tetragonal In2SbBi [P4mm, #99] / DFT (LDA) / density of states within about 0.2 eV of the Fermi level 0.223 states/eV per atom / mean Fermi velocity 6.597 10⁵ m/s
tetragonal NbZrSrBaO6 [P4mm, #99] / DFT (LDA) / density of states within about 0.2 eV of the Fermi level 0.220 states/eV per atom
tetragonal ordered Si0.5Sn0.5 [I-4m2, #119] / DFT (LDA) / density of states within about 0.2 eV of the Fermi level 0.402 states/eV per atom / mean Fermi velocity 12.49 10⁵ m/s
cubic PtGe [F-43m, #216] / DFT-PBEsol / density of states within about 0.2 eV of the Fermi level 0.424 states/eV per atom / mean Fermi velocity 9.453 10⁵ m/s
hexagonal MoSnSe2Te2 [P-6m2, #187] / PBE+D3(BJ) / density of states within about 0.2 eV of the Fermi level 0.308 states/eV per atom
RhTe [P63/mmc] / DFT-PBEsol / density of states within about 0.2 eV of the Fermi level 0.614 states/eV per atom / Drude plasma energy (mean over directions) 5.911 eV / Drude plasma energy (in the basal plane) 5.485 eV / Drude plasma energy (along c) 6.683 eV / resistivity times mean free path, ρλ (mean over directions) 9.883 10⁻¹⁶ Ω m² / resistivity times mean free path, ρλ (in the basal plane) 11.34 10⁻¹⁶ Ω m²
anti-ThCr2Si2-type BiEr2O2 [I4/mmm, #139], pressure: 12 GPa / DFT-PBEsol (remark: doubtful) / density of states within about 0.2 eV of the Fermi level 2.626 states/eV per atom
InGaPSb [P3m1], +2% biaxial strain in the (0001) plane / DFT (LDA) / density of states within about 0.2 eV of the Fermi level 0.155 states/eV per atom / mean Fermi velocity 3.129 10⁵ m/s